- germanium(100) with a tin overlayer: r2SCAN with HSE06 band edges Schottky barrier height for electrons 0.676 eV, Schottky barrier height for holes -0.0238 eV
- P-6m2 TaN(10-10) on P-62m CaAgP(10-10): r2SCAN+rVV10 with HSE06 band edges (remark: this method failed a lab check: a barrier's change between two metals on one substrate) Schottky barrier height for electrons 0.255 eV, Schottky barrier height for holes -0.113 eV
- tetragonal CdZnTe2(001) [zincblende (100)] contacted by tetragonal iron platinum (001): r2SCAN+rVV10 with HSE06 band edges (remark: this method failed a lab check: a barrier's change between two metals on one substrate) Schottky barrier height for electrons 1.07 eV, Schottky barrier height for holes 0.464 eV
- beryllium telluride (110) with a lanthanum disilicide overlayer: r2SCAN with HSE06 band edges (remark: this method failed a lab check: a barrier's change between two contacts on one III–V crystal; this method failed a lab check: a barrier's change between two nitrides or other such compounds on Si or Ge) Schottky barrier height for electrons 1.59 eV, Schottky barrier height for holes 0.819 eV
- rhombohedral silver indium oxide (01-12) contacted by rhombohedral PtCoO2(0001): r2SCAN+rVV10 with HSE06 band edges (remark: this method failed a lab check: a barrier's change between two metals on one substrate) Schottky barrier height for electrons 0.0738 eV, Schottky barrier height for holes 1.54 eV
- iridium(001) on top of rutile-type titanium dioxide (101): r2SCAN+rVV10 with HSE06 band edges Schottky barrier height for electrons 1.20 eV
- orthorhombic SrCaGe(001) contacted by cubic SmRh(111): r2SCAN+rVV10 with HSE06 band edges (remark: this method failed a lab check: a barrier's change between two metals on one substrate; 4f levels left out) Schottky barrier height for electrons 0.475 eV, Schottky barrier height for holes 0.382 eV
- indium phosphide (100) with an erbium arsenide overlayer: r2SCAN with HSE06 band edges (remark: this method failed a lab check: a barrier's change between two contacts on one III–V crystal; this method failed a lab check: a barrier's change between two nitrides or other such compounds on Si or Ge; 4f levels left out) Schottky barrier height for electrons -0.297 eV, Schottky barrier height for holes 1.63 eV
- ML WSSe (S side down) on an iron(110) electrode: r2SCAN+rVV10 with HSE06 band edges (remark: this method failed a lab check: a barrier's change between two contacts, against spectra) Schottky barrier height for electrons 0.641 eV, Schottky barrier height for holes 1.29 eV
- cubic gadolinium gallium garnet (110) contacted by cubic titanium nitride (100): r2SCAN+rVV10 with HSE06 band edges (remark: this method failed a lab check: a barrier's change between two metals on one substrate; 4f levels left out) Schottky barrier height for electrons 1.31 eV, Schottky barrier height for holes 3.89 eV
- trigonal CaCd2P2(0001) contacted by orthorhombic platinum silicide (101): r2SCAN+rVV10 with HSE06 band edges (remark: this method failed a lab check: a barrier's change between two metals on one substrate) Schottky barrier height for electrons 1.07 eV, Schottky barrier height for holes 0.545 eV
- TaSi2 on AlSb(001): r2SCAN with HSE06 band edges (remark: this method failed a lab check: a barrier's change between two contacts on one III–V crystal; this method failed a lab check: a barrier's change between two nitrides or other such compounds on Si or Ge) Schottky barrier height for electrons 0.982 eV, Schottky barrier height for holes 0.589 eV
- P6/mmm TaB2(10-11) on Pbcn AlTaO4(001): r2SCAN+rVV10 with HSE06 band edges (remark: this method failed a lab check: a barrier's change between two metals on one substrate) Schottky barrier height for electrons 0.572 eV, Schottky barrier height for holes 4.41 eV
- Im-3m Ta(110) on P21/c LaVO4(010): r2SCAN+rVV10 with HSE06 band edges (remark: this method failed a lab check: a barrier's change between two metals on one substrate) Schottky barrier height for electrons 0.641 eV, Schottky barrier height for holes 4.48 eV
- copper(111) on top of polar orthorhombic hafnia-type hafnium oxide (110): r2SCAN+rVV10 with HSE06 band edges Schottky barrier height for electrons 2.81 eV
- orthorhombic dicalcium germanide (011) contacted by cubic LaMg3(110): r2SCAN+rVV10 with HSE06 band edges (remark: this method failed a lab check: a barrier's change between two metals on one substrate) Schottky barrier height for electrons 0.620 eV, Schottky barrier height for holes 0.0747 eV